Computed values

Compound & Case & Functional & Remark & Adsorbate–substrate bond distance d(Cl–Ti) [Å] & Δz above the uppermost heavy atom of the adsorbate-free surface [Å] \\
\hline
clean rutile TiO$_2$(110) & Cl atom (bonded to Ti of the surface) of reacted SiMe3Cl (split into C3H9Si (on O) and Cl (on Ti)), θ = 0.87 nm⁻² & r2SCAN+rVV10 & other products may be lower & 2.24 & 1.2 \\